Computed values

crystal, space group, case, method, result
calcium zinc aluminum silicide CaZn2AlSi, I-4m2, "neutral Zn-on-Si antisite (Zn(Si)), pure-element reservoirs, 25-atom supercell", DFT (PBEsol), E_form 0.00 eV
Y6Ga2SeS11, Cm, -, DFT (r2SCAN), cell volume per atom 23.2 Å³ per atom
intermetallic Ta2RuFe3, P6_3/mmc, -, DFT (r2SCAN), magnetic moment 1.18 μ_B/atom
KAgC2, P4/mmm, "(110) surface, 12.0 Å film", hybrid DFT (HSE06), computed VBM–CBM gap 3.52 eV